Hg2Zn2(SO4)3 (Cc) was studied in r2SCAN+rVV10, where its volume per atom equals 13 A^3/atom.